monoclinic Bi₂Sb₂Ga₂Te₉ (C2/m, no. 12), 2D sheet, 1 layer
functional: r²SCAN+rVV10
average distance from each atom to its closest neighbor: 2.869 Å
thickness between the outermost atoms: 7.843 Å
unit-cell parameter a: 4.147 Å
b-axis length: 22.14 Å

rhombohedral ScI₃ (R-3, no. 148), 2D sheet, 2 layers
functional: HSE06+D3
average distance from each atom to its closest neighbor: 2.883 Å
thickness between the outermost atoms: 10.40 Å
mean interlayer d-spacing: 7.055 Å

(110)-oriented monoclinic Pd₂Au₂Ag₃ surface (C2/m, no. 12), 11.0 Å film
functional: DFT (r2SCAN)
average distance from each atom to its closest neighbor: 2.777 Å
geometric slab thickness excluding atomic radii: 10.29 Å
minimum distance between any two atoms: 2.744 Å

Ti₃Co₂Cu, (110)-oriented film, about 8 Å thick, with Ru for the outermost Co
functional: DFT (PBEsol)
average distance from each atom to its closest neighbor: 2.504 Å
thickness between the outermost atoms: 6.593 Å
distance from a substituted site to the nearest host atom in the film: 2.438 Å

2H-NbTe₂, 2D sheet, 2 layers
functional: r²SCAN+D3(BJ)
average distance from each atom to its closest neighbor: 2.797 Å
thickness between the outermost atoms: 10.46 Å
mean interlayer d-spacing: 6.804 Å

(001)-oriented cubic W₄AlSe₈ surface (F-43m, no. 216), 10.1 Å film
functional: DFT (r2SCAN)
average distance from each atom to its closest neighbor: 2.435 Å
geometric slab thickness excluding atomic radii: 8.102 Å
minimum distance between any two atoms: 2.403 Å

(100)-oriented orthorhombic Ga₂O₃ surface (Pbcn, no. 60), 11.0 Å film
functional: hybrid DFT (HSE06)
average distance from each atom to its closest neighbor: 1.903 Å
geometric slab thickness excluding atomic radii: 9.513 Å
minimum distance between any two atoms: 1.845 Å

(100)-oriented tetragonal Sr₂MgZnBi₄ surface (I-4m2, no. 119), 11.4 Å film
functional: DFT (r2SCAN)
average distance from each atom to its closest neighbor: 3.061 Å
geometric slab thickness excluding atomic radii: 9.784 Å
minimum distance between any two atoms: 2.718 Å